LiMoO2 (#166) by HSE06 -> calculated minimum direct band gap 2.98 eV